formula  symmetry  case  theory  remark  surface energy [J/m²]  observed
CaF2  Fm-3m  (111) surface, 9.2 Å film  PET-MAD-S 1.6 (machine-learned potential)  -  0.5  surface energy 0.45 J/m² (fluorite, single crystal, (111) face, cleavage)
TiSi  No. 65  (100) surface, 5.4 Å thick film  DFT-PBEsol  doubtful: it includes the strain energy of another functional's geometry  1.8  -